- C_i near the SiO$_2$/4H-SiC(0001) and (000-1) interfaces (structure model 3), 4.8 Å past interface 1 into amorphous SiO$_2$ on the 4H-SiC(0001) Si face, bonds to 1 O and 1 Si when charged +2, to 1 O and 2 Si when charged -2: TASK (remark: one site in one model; a metastable level in HSE06; includes a wider rearrangement of the stack; the defect moves or rebonds away from this site; its depth differs with its charge; the same calculation in HSE06 missed its lab check) +2/+1 trap level above the valence band edge of 4H-SiC 0.29 eV